DFT results

Q: What does r²SCAN+rVV10 give for the band of the bend of OH bonded to Al (mixed with the motion of the slab's own bonds; the lower in wavenumber of 2 such; one mode per cell) at the reacting site before the step Al-O-H* + Hf(NMe2)4 → Al-O-Hf(NMe2)3* + HNMe2 (earlier: AlMe3 monomer binds at O-H and loses Me as CH4, then H2O replaces the grafted group's Me with OH, releasing CH4 (twice)) on SiO2(101) (α-cristobalite, 4.9 single silanols/nm²) (1.6 nm² cell) (remark: not checked against measurements; less sure, as it couples to atoms that were held)?
A: The infrared intensity I⊥ (per cell, field perpendicular to the surface plane) is 1.2 km/mol.

Task: estimate the rev-vdW-DF2 result for the band of the bend of OH bonded to Si (mixed with the Si-O stretch of OH bonded to Si; one mode per cell) at the reacting site after the step H2O(g) → OH* + H* (at the two atoms of one dimer (bare Si and bare Si)) on pristine Si(001)(2×1) (2.4 nm² cell) (remark: not checked against measurements; the product may have lower forms).
Answer: infrared intensity I⊥ (per cell, field perpendicular to the surface plane) 72 km/mol